| Crystal | Case | Theory | Remark | Result |
|---|---|---|---|---|
| atomic O adsorbed on bare α-Al2O3(0001) | coverage 0.73 per nm² | HSE06-D3//r2SCAN+rVV10 | not checked against measurements | adsorption energy (negative if bound) -1.78 eV; adsorption energy (against half a free O2 molecule) 0.94 eV |
| (2,4-dimethylpentadienyl)(ethylcyclopentadienyl)ruthenium adsorbed on hydroxylated monoclinic HfO2(-111), with 2.3 terminal OH and 2.3 bridging OH per nm² | molecular adsorbate, areal density 0.76 nm⁻² | r2SCAN+rVV10 | not checked against measurements | adsorption energy (negative if bound) -1.21 eV |